First-principles data

an estimate of Ce³⁺'s light (r2SCAN+U ΔSCF and a learned potential's force constants) gives calcium thioaluminate in Fddd an estimated Stokes shift of Ce³⁺ of 0.10 eV and an estimated width of each of Ce³⁺'s two emission bands at 300 K of 124 meV.
r2SCAN meta-GGA gives BaMg2As2 in I4/mmm a volume of 25.8 Å³/atom.